HfTiIrPd (F-43m)
functional: r²SCAN
free-carrier plasma frequency: 4.60 eV
root-mean-square Fermi velocity: 3.86 ×10⁵ m/s
ρ·λ: 9.30 ×10⁻¹⁶ Ω m²

Zr3FeAl3Ge2 (P-62m)
functional: r²SCAN
density of electronic states at εF: 0.46 per eV per atom

Pd3Te2 (Cmcm)
functional: r²SCAN
Pd 4d partial density of states at the Fermi level per eV per Pd atom: 0.39
Te 5s partial density of states at the Fermi level per eV per Te atom: 0.045
Te 5p partial density of states at the Fermi level per eV per Te atom: 0.61

CSbTi3 (Cmcm)
functional: r²SCAN
Re(ε) at 633 nm: 1.4
ε2 at 633 nm: 15

SrNiGe2 (R-3m)
functional: r²SCAN
density of electronic states at εF: 0.30 per eV per atom

La2Mg5Ag5 (Pmmm)
functional: r²SCAN
lightness in the CIE L*a*b* color space: 85
CIE 1976 a* coordinate: 0.00
b* value: 13
C*ab: 13

Fe5MnTa6 (Immm)
functional: r²SCAN + spin-orbit coupling
Mn orbital moment for magnetization along the b axis: 0.004 Bohr magnetons
m_orb(Mn) for M ∥ c: 0.011 Bohr magnetons

C16H14CuN8 (P21/c)
functional: r²SCAN+rVV10
energy separation to the next valence band of the same spin: 0.00 eV
separation of the valence-band edges of the two spin channels: 0.15 eV

Ga8Ir3Tm3 (Immm)
functional: r²SCAN
second-order elastic constant C11: 199 GPa
second-order elastic constant C12: 76.7 GPa
second-order elastic constant C13: 76.2 GPa
second-order elastic constant C22: 167 GPa
second-order elastic constant C23: 82.9 GPa
second-order elastic constant C33: 189 GPa

O12PuSb4 (Im-3)
functional: HSE
calculated minimum direct band gap: 3.70 eV

In2SnSr2 (C2/m)
functional: r²SCAN
free-carrier plasma frequency: 2.59 eV
root-mean-square Fermi velocity: 5.63 ×10⁵ m/s
ρ·λ: 42.0 ×10⁻¹⁶ Ω m²
smallest intraband plasma frequency: 1.19 eV
largest intraband plasma frequency: 3.68 eV
ρλ along the most favorable axis: 21.1 ×10⁻¹⁶ Ω m²

GaLi4 (R-3m)
functional: r²SCAN
lightness in the CIE L*a*b* color space: 88
CIE 1976 a* coordinate: -4
b* value: 32
C*ab: 32